Calculated properties

| Crystal | Symmetry | Functional | Remark | Bulk over shear modulus | Longitudinal sound speed [km/s] | Transverse sound speed [km/s] | Mean sound speed [km/s] | Debye temperature [K] | Minimum lattice thermal conductivity [W/(m K)] |
|---|---|---|---|---|---|---|---|---|---|
| Na₂NiSi₄O₁₀ | P1̄ | r2SCAN+U | - | 1.50 | 6.18 | 3.67 | 4.06 | 520 | 1.4 |
| Hf₂FeCo | Fm3̄m | r2SCAN | metallic, and in good metals electrons carry most of the heat | 1.90 | 4.63 | 2.57 | 2.86 | 341 | 0.87 |
| Sc₄Cu₃Zn | Pmmm | r2SCAN | metallic, and in good metals electrons carry most of the heat | 2.00 | 5.42 | 2.97 | 3.31 | 381 | 0.94 |
| Zr2Ni3Al5 | Cmc21 | r2SCAN | metallic, and in good metals electrons carry most of the heat | 1.87 | 6.57 | 3.67 | 4.08 | 492 | 1.3 |